Simulation summary

formula	symmetry	case	theory	remark	result
HfMoSi	Pnma, No. 62	r²SCAN geometry, b < a < c setting	HSE06	-	ballistic-limit conductance per cross-sectional area, current crossing the (111) plane 0.292 ×10¹⁵ S/m²
ScRu3C	Pm-3m	r2SCAN structure	r2SCAN	-	ballistic-limit conductance per cross-sectional area, current crossing the (001) plane 0.615 ×10¹⁵ S/m²; ballistic-limit conductance per cross-sectional area, current crossing the (110) plane 0.556 ×10¹⁵ S/m²; ballistic-limit conductance per cross-sectional area, current crossing the (111) plane 0.560 ×10¹⁵ S/m²
AuAl	P21/m	-	r2SCAN	not checked against measurements	ballistic-limit conductance per cross-sectional area, current crossing the (001) plane 0.644 ×10¹⁵ S/m²; ballistic-limit conductance per cross-sectional area, current crossing the (100) plane 0.410 ×10¹⁵ S/m²; ballistic-limit conductance per cross-sectional area, current crossing the (010) plane 0.483 ×10¹⁵ S/m²; ballistic-limit conductance per cross-sectional area, current crossing the (110) plane 0.495 ×10¹⁵ S/m²; ballistic-limit conductance per cross-sectional area, current crossing the (101) plane 0.562 ×10¹⁵ S/m²; ballistic-limit conductance per cross-sectional area, current crossing the (011) plane 0.552 ×10¹⁵ S/m²
Li2AuSb	F-43m	r2SCAN structure	HSE06	its Fermi surface is small, so slight doping could change this greatly; the lattice has imaginary phonons at 295 K in one or more functionals	ballistic-limit conductance per cross-sectional area, current crossing the (001) plane 0.0161 ×10¹⁵ S/m²; ballistic-limit conductance per cross-sectional area, current crossing the (110) plane 0.0158 ×10¹⁵ S/m²; ballistic-limit conductance per cross-sectional area, current crossing the (111) plane 0.0151 ×10¹⁵ S/m²